Calculated properties

ZrSi2O6 in C2/c, monoclinic, (001)-oriented surface, t_film = 10.2 Å by N12-SX => electron affinity 2.1 eV
TiAuAl in I4mm, tetragonal, (110)-oriented surface, t_film = 6.2 Å by EAM (force field) => surface energy 1.1 J/m²